Q: What does DFT (r2SCAN) give for TiNbMo$_{2}$N$_{4}$ (P$\bar{6}$m2)?
A: The DOS within ~0.2 eV of E$_{F}$ is 0.401 states/eV per atom.

Q: What does OFR2 give for ZrRhPdAu (Pmmm) (remark: doubtful: the average over energy may be far from the value at the Fermi level itself, and can even change the other way)?
A: The DOS within ~0.4 eV of E$_{F}$ is 0.354 states/eV per atom.

Q: What does hybrid DFT (HSE06) give for neutral interstitial La (La$_{i}$) in LaRuNAs (P4/nmm) (32-atom cell)?
A: The DOS within ~0.4 eV of E$_{F}$ is 0.178 states/eV per atom.

Q: What does rev-vdW-DF2 give for Sb substituting for Ge in Y8CGe3Te4 (R-3m) (1 in 6)?
A: The calculated gap between the highest occupied and lowest unoccupied levels is 0.000 eV.

Q: What does r2SCAN+SOC give for Ti$_{3}$TaNb$_{2}$GeSi$_{2}$ (Amm2) (remark: doubtful: it includes the strain energy of another functional's geometry)?
A: The E$_{f}$ is -0.66 eV/atom.

Q: What does hybrid DFT (HSE06) give for the (11$\bar{2}$0) facet of ordered Sr$_{0.5}$Ca$_{0.5}$AuZn (P$\bar{3}$m1) (9.0 Å film) (remark: doubtful: it includes the strain energy of another functional's geometry)?
A: The γ$_{surf}$ is 0.76 J/m².

Q: What does HSEsol give for CrMnAl$_{2}$ (P4mm)?
A: The DOS within ~0.2 eV of E$_{F}$ is 0.276 states/eV per atom and the Fermi velocity averaged over the Fermi surface is 3.803 10⁵ m/s.

Q: What does MACE-MPA-0 (machine-learned potential) give for BaGa$_{2}$Si$_{2}$ (Cmcm)?
A: The G$_{VRH}$ is 27.30 GPa, the Young's modulus (Voigt–Reuss–Hill average) is 70.15 GPa, the Poisson's ratio (Voigt–Reuss–Hill average) is 0.285, the polycrystalline longitudinal sound velocity is 4.358 km s⁻¹, the shear sound speed (polycrystalline) is 2.391 km s⁻¹ and the Debye characteristic temperature from elastic data is 278.5 K.

Q: What does PET-OMat-S (machine-learned potential) give for Ga$_{4}$AlN$_{3}$P$_{2}$ (C2)?
A: The bulk modulus K is 117 GPa.

Task: estimate the DFT (PBEsol) result for Sc$_{4}$SnS$_{3}$ (Cmmm).
Answer: average volume per atom 18.8 Å3/atom

Q: What does PET-OMAD-S (machine-learned potential) give for a neutral C interstitial (C$_{i}$) in Pd$_{9}$AgSn$_{2}$ (P4/mmm) (24-atom cell, from the pure elements)?
A: The E$_{f}$ is 1.41 eV.

Task: estimate the optB88-vdW result for the (110) facet of AuZnGe (F$\bar{4}$3m) (4.3 Å film).
Answer: electron work function 4.47 eV

Q: What does DFT (PBEsol) give for a neutral N vacancy (next to 4 Hf, 1 Ti and 1 Zr) in Hf3Zr3Ti2N8 (Cm) (48-atom cell)?
A: The DOS within ~0.4 eV of E$_{F}$ is 0.372 states/eV per atom.

Q: What does DFT (r2SCAN) give for P substituting for N (site 2 of 2) in Zr8Al4CN3 (P-3m1) (1 in 9)?
A: The cell length a is 3.293 Å, the c is 28.89 Å, the ⟨d⟩ from the doped site to its 6 NNs is 2.440 Å and the change in average atomic volume is 1.921 %.

Task: estimate the r2SCAN+rVV10 result for substitutional Ga on the Zn site (Ga$_{Zn}$) in CdSnZnO$_{3}$ (P2$_{1}$/m) (1 in 4).
Answer: ΔE$_{sub}$ -0.23 eV

Q: What does hybrid DFT (HSE06) give for Al2Se2Te (I41md)?
A: The cell length a is 7.321 Å and the c is 10.83 Å.

Task: estimate the DFT (PBEsol) result for a neutral Ti vacancy (10-fold site) in Ti3Ir2Si3 (Cmcm) (48-atom cell, from the pure elements).
Answer: E$_{f}$ 3.35 eV

Task: estimate the r2SCAN+rVV10 result for La$_{3}$Y$_{5}$S$_{8}$ (R$\bar{3}$m).
Answer: DOS within ~0.4 eV of E$_{F}$ 0.476 states/eV per atom

Q: What does PET-OMat-S (machine-learned potential) give for TiCo3Al2 (Cmmm)?
A: The E$_{f}$ is -0.59 eV/atom.

Q: What does TASK give for Ba$_{2}$HfS$_{2}$Se$_{2}$ (I4/mmm) (remark: doubtful)?
A: The CBM effective mass is 0.30 mₑ.

Q: What does DFT (r2SCAN) give for Fe5Co3B8 (Cm) (remark: doubtful: it includes the strain energy of another functional's geometry)?
A: The E$_{f}$ is -0.22 eV/atom.

Q: What does DFT (PBEsol) give for Cu$_{2}$RuPtZn (C2)?
A: The polycrystalline longitudinal sound velocity is 4.803 km s⁻¹, the shear sound speed (polycrystalline) is 2.216 km s⁻¹ and the Debye characteristic temperature from elastic data is 316.2 K.

Q: What does hybrid DFT (HSE06) give for Ga$_{5}$Al$_{2}$As$_{6}$Sb (Cm)?
A: The calculated width of the largest electronic gap close to E$_{F}$ is 0.604 eV and the calculated gap between the highest occupied and lowest unoccupied levels is 0.604 eV.

Q: What does DFT (PBEsol) give for substitutional N on the O site (N$_{O}$) (site 1 of 3) in magnesium oxide (Ibam) (1 in 24)?
A: The total spin magnetic moment of the cell is 1 μ_B and the maximum spin magnetic moment on a single atom is 0.599 μ_B.